K_Mo in a-MoN, averaged over sites / RPBE on r2SCAN geometries (remark: not checked against measurements; a learned potential made the glass; only 1 site gave a value; sites were chosen for an easy hop of the host's atom) / impurity–vacancy binding energy with a neighboring V_Mo (positive values mean attraction): 1.75 eV
Ag_Mo in a-Mo2C, averaged over sites / RPBE on r2SCAN geometries (remark: not checked against measurements; a learned potential made the glass; sites were chosen for an easy hop of the host's atom) / impurity–vacancy binding energy with a neighboring V_Mo (positive values mean attraction): 0.42 eV